DFT results

formula, functional, remark, E_c − E_F at the interface [eV], E_F − E_v at the interface [eV]
L10 MnPt (110) on trigonal Si3N4 (10-10), r2SCAN+rVV10 with HSE06 band edges, this method failed a lab check: a barrier's change between two metals on one substrate, 4.10, 2.05
tetragonal SrNb4O6 (001) on cubic BaO (100), r2SCAN+rVV10 with HSE06 band edges, this method failed a lab check: a barrier's change between two metals on one substrate, 0.15, 3.07